First-principles data

r²SCAN predicts that the 12 non-hydroxyl O atoms (those within 4 Å of the defect) at interstitial H (charge +1; as a hydroxyl; nearest metals Ga at 2.4 Å, In at 2.8 Å, Ga at 2.8 Å, Ga at 3.0 Å and In at 3.1 Å) in amorphous indium gallium zinc oxide with an atomic ratio of In:Ga:Zn = 1:4:1 (remark: not checked against measurements; a learned potential made the glass; without the cell's charged background, about 0.2 eV higher per unit of positive charge) has a mean O 1s binding energy shift in the initial-state approximation, relative to the same atoms without the defect of 0.15 eV.